LiTiSn₂O₆ (I4/m, #87) | r2SCAN+SOC | electronic density of states near the Fermi level (within about 0.2 eV) 0.238 states/eV per atom
CaTl2Po4 (I4/mmm) | GGA-PBEsol | electronic density of states near the Fermi level (within about 0.2 eV) 0.507 states/eV per atom
BaSb (C2/m) | vdW-DF-cx | electronic density of states near the Fermi level (within about 0.2 eV) 0.229 states/eV per atom | mean magnitude of the group velocity on the Fermi surface 3.158 10⁵ m/s | ΔE (vs. P6̄2m phase) 18.16 meV atom⁻¹
BaAuAg (C2/m, #12), -1.5% [100] uniaxial strain | GGA-PBEsol | electronic density of states near the Fermi level (within about 0.2 eV) 0.400 states/eV per atom | strain energy E_s 0.845 meV atom⁻¹ | uniaxial normal stress (compression negative) -0.694 GPa
La2Ni2Au (Cmmm), -0.8% biaxial strain in the (001) plane | GGA-PBEsol | electronic density of states near the Fermi level (within about 0.2 eV) 0.760 states/eV per atom | strain energy E_s 0.979 meV atom⁻¹ | mean biaxial stress (tension positive) -0.968 GPa
Lu₃As₂Se (P3̄m1, #164) | r²SCAN | electronic density of states near the Fermi level (within about 0.2 eV) 0.226 states/eV per atom
PdCuAsO (P4/nmm, #129), (001) in-plane biaxial strain of +1.5% | LDA+U | electronic density of states near the Fermi level (within about 0.2 eV) 0.528 states/eV per atom
Sr₂IrInO₆ (C2/m, #12), +1.5% (001) biaxial strain, out-of-plane dimension fixed | r²SCAN | electronic density of states near the Fermi level (within about 0.2 eV) 0.382 states/eV per atom | spin polarization around the Fermi energy -99.97 % | maximum site-projected spin moment 1.170 μB | strain energy E_s 5.168 meV atom⁻¹ | mean biaxial stress (tension positive) 4.500 GPa